Simulation summary

* Ga2Al3Sb5 in R3m, (11-20) surface, 8.8 Å film: PBE calculated electronic band gap 0.7 eV
* tin(II) sulfide in Pnma, (110) face, 3.8 Å thick film: LDA calculated electronic band gap 0.8 eV; vs experiment: bulk SnS (Pnma): band gap = 1.1 eV
* PdTe2 in P-3m1, (10-10) surface, 14.0 Å film: r2SCAN+rVV10 average DOS within approximately ±0.2 eV of the Fermi level 0.312 states/eV per atom
* Sr2HfSnO6 in I4/m, Al substituting for Sn, 1 in 4: PBE (remark: doubtful: it includes the strain energy of another functional's geometry) substitution energy E$_{sub}$ -1.2 eV
* WSSe in P-3m1, sheet, 4 layers: PBE+D3(BJ) E$_{vac}$ − E$_{CBM}$ 4.3 eV
* HfZr2TiSi4 in Pm, W substituting for Zr (site 1 of 2), 1 in 8: r2SCAN average DOS within approximately ±0.4 eV of the Fermi level 0.339 states/eV per atom
* FeCoSi$_4$ in R$\bar{3}$m, (11$\bar{2}$0) face, 5.7 Å thick film: SevenNet-l3i5 (machine-learned potential) surface formation energy 1.8 J m⁻²
* MoGeSi in Pmn2$_1$, point defect V$_{\mathrm{Ge}}^{0}$ (10-fold site), 24-atom supercell, referenced to the pure elements: SevenNet-l3i5 (machine-learned potential) energy of formation 1.9 eV